DFT results

Within r²SCAN, orthorhombic ZrPd$_2$Ge (Cmcm) is found to have an absorptive part of the interband relative permittivity at 3 eV of 14 and an absorptive part of the interband relative permittivity at 5 eV of 7.5.
NaBrO2 (#14) was studied in HSE, where its calculated minimum direct band gap equals 3.68 eV and its calculated energy gap including spin-orbit interaction equals 3.64 eV.
Within r²SCAN, orthorhombic FeB$_4$ (Immm) is found to have an average net Bader charge per Fe atom of 0.53 e and an average net Bader charge per B atom of -0.13 e.
Within r²SCAN, monoclinic Mg$_5$CaSe$_6$ (C2/m) is found to have a shortest Mg–Se distance of 2.67 Å and a shortest Ca–Se distance of 2.87 Å.
Within r²SCAN, BaGeV2O8 (P-3) is found to have an average net Bader charge per Ba atom of 1.69 e, an average net Bader charge per Ge atom of 2.63 e, an average net Bader charge per V atom of 2.27 e and an average net Bader charge per O atom of -1.11 e.
Within HSE, trigonal NiNa$_2$TeO$_6$ (P-31c) is found to have a calculated electronic band gap of 3.27 eV.
HfCoRhAl (F-43m) was studied in r²SCAN, where its shortest Co–Al distance equals 2.67 Å, its shortest Hf–Co distance equals 2.67 Å and its shortest Hf–Rh distance equals 2.67 Å.
cubic CaAg$_3$Li$_4$F$_{12}$ (Im-3) was studied in r²SCAN, where its separation between the lowest conduction band and the next one of the same spin equals 0.00 eV, its exchange splitting between the conduction band minima of the two spin channels equals 3.54 eV, its valence band DOS mass equals 49 m₀, its hole effective density of states (Nv) at 300 K equals 8.6e+21 per cm³, its separation of the two highest valence bands in the VBM spin channel equals 0.00 eV and its absolute VBM↑–VBM↓ separation equals 0.53 eV.
Within r²SCAN, NbMnIr2 (P4/mmm) is found to have a resistivity–mean free path product along the worst axis of 15.3 ×10⁻¹⁶ Ω m².
tetragonal Sn$_3$AgSr (I4mm) was studied in r²SCAN, where its absorptive part of the interband relative permittivity at 3 eV equals 17 and its absorptive part of the interband relative permittivity at 5 eV equals 4.3.
Within r²SCAN, ScAu2Zn2 (I4/mmm) is found to have an electric field gradient V$_{zz}$ at Sc of 3.94 ×10²¹ V/m², an asymmetry parameter η of the Sc EFG tensor of 0.00, an unsigned quadrupole coupling constant (QCC) of Sc of 20.9 MHz, a maximum scandium nuclear quadrupole resonance (NQR) frequency of 4.49 MHz, an electric field gradient V$_{zz}$ at Zn of -3.00 ×10²¹ V/m² and an asymmetry parameter η of the Zn EFG tensor of 0.00.
tetragonal Ir$_4$La$_2$GeSb$_3$ (P-4m2) was studied in r²SCAN, where its average net Bader charge per La atom equals 1.61 e, its average net Bader charge per Ir atom equals -1.12 e, its average net Bader charge per Ge atom equals 0.23 e and its average net Bader charge per Sb atom equals 0.34 e.
LaGaSn2 (P4/mmm) was studied in r²SCAN, where its shear modulus equals 35.7 GPa, its modulus of elasticity in tension equals 89.4 GPa, its Poisson's ratio equals 0.25, its theoretical density equals 7.18 g/cc, its inverse volume compressibility equals 60.4 GPa and its universal elastic anisotropy index equals 0.19.
Within r²SCAN, CaIr4In2Ge4 (I-42m) is found to have an enthalpy of formation of -0.53 eV/atom.
tetragonal Mg$_2$CaAsN (P4/mmm) was studied in r²SCAN, where its compression modulus equals 83 GPa.
The 119Sn Mössbauer spectrum of Sr2NiRh3Sn4 (P-4m2) was studied in r²SCAN, where its average isomer shift relative to CaSnO$_3$ or SnO$_2$ equals 1.74 mm/s.